When Al-site Ga (Ga_Al) (site 1 of 3) in tetragonal Sr2MgIn3Al4 (P-4m2, #115) (1 of 16 replaced) is calculated with HSEsol, the N(E) within ~0.4 eV of EF is 0.218 states/eV per atom. We ran HSE06 on an ultrathin sheet of rhombohedral Ag2MoBr6 (R-3, #148) (layer count 1) and found that its total magnetic moment per atom is 0.22 Bohr magnetons per atom. When a neutral missing O atom (v_O) (3-fold site) in trigonal KInW2O8 (P-3m1, #164) (36 atoms per supercell) is calculated with r2SCAN, the avg. 1NN radial relaxation around the defect (+ outward, − inward) is -0.431 Å and the maximum displacement of a host atom from its unrelaxed position is 0.921 Å. When a neutral Te vacancy (site 5 of 8) in CdZnTe2 (R3m) (48-atom cell) is calculated with r2SCAN, the computed largest eigenvalue gap in the neighborhood of the Fermi level is 1.005 eV and the computed energy separation between the highest filled and lowest empty states is 1.005 eV. We ran r2SCAN+D3(BJ)-ATM on the (11-20) hexagonal Na2TaVSe4 surface (P-6m2, #187) (slab thickness = 3.5 Å) and found that its max. atomic spin moment ms is 1.992 μB. When tetragonal In2Se5 (I4/m, #87) is calculated with PBEsol, the C13 is 11.37 GPa, the C33 is 78.38 GPa, the C44 is 10.67 GPa, the Voigt-Reuss-Hill Poisson ratio ν_VRH is 0.216, the longitudinal wave velocity of the polycrystalline aggregate is 2.864 km/s and the isotropic aggregate VS is 1.724 km/s. We ran HSE06 on a slab model of the (11-20) surface of YIr2O6 (approximately 10 Å thick, indexed in the ordered unit cell, with C on the outermost O sites) and found that its N(E) within ~0.2 eV of EF is 0.273 states/eV per atom. We ran r2SCAN+D3(BJ)-ATM on O-site P (P_O) (4-fold site) in orthorhombic CaTiO3 (Imma, #74) (1 of 24 replaced) and found that its total spin moment ms of the cell is 1 μB and its max. atomic spin moment ms is 0.427 μB.